r2SCAN+U predicts that LiNi3NbO6 (C2, monoclinic) has a theoretical bandgap energy of 3.13 eV.
r2SCAN meta-GGA gives double perovskite Ba2LuSbO6 an enthalpy of formation of -2.96 eV per atom.